First-principles data

Q: What does r²SCAN give for SrAuGe2 (space group Cmcm)?
A: The lattice constant a is 4.585 Å, the lattice constant b is 18.50 Å, the lattice constant c is 4.333 Å, the density is 7.770 g/cm³, the mean distance to the nearest neighbour is 2.769 Å and the shortest distance from Ge to its first shell of neighbours is 2.529 Å.

Q: What does r²SCAN give for Cd2GeN4Si (space group I-42m) (biaxially strained by +3% in the (001) plane)?
A: The lattice constant a is 4.518 Å, the lattice constant c is 10.07 Å, the density is 6.166 g/cm³, the mean distance to the nearest neighbour is 1.919 Å, the shortest distance from N to its first shell of neighbours is 1.788 Å and the longest distance from N to its first shell of neighbours is 1.919 Å.

Q: What does HSE give for O6V2W (space group C2) (spin polarization neglected)?
A: The density of states within about 0.2 eV of the Fermi level is 0.351 states/eV per atom.

Q: What does r²SCAN give for CsH6RuTl (space group F-43m)?
A: The density of states within about 0.2 eV of the Fermi level is 0.916 states/eV per atom.